{"formula": "AlNbO4", "sg": "P2/c, #13", "xc": "TASK", "calculated band gap [eV]": 4.34}
{"formula": "(100) YPd7Si2 surface", "sg": "I4/mmm, #139", "case": "slab thickness = 8.0 Å", "xc": "GGA-PBEsol", "calculated band gap [eV]": 0.00}